First-principles data

Formula  Space group  Case  Theory  V/N [Å³ per atom]
ReRu9  P-6m2  -  GFN1-xTB (tight binding)  14.3
Sr2HfPbO6  Fm-3m  -  r2SCAN+rVV10  14.4
In2Ga3PSb4  R3m  -1% biaxial strain in the (10-10) plane  PET-MAD-S 1.6 (machine-learned potential)  29.2
tetragonal GeWO5  I4mm  -  r²SCAN  16.1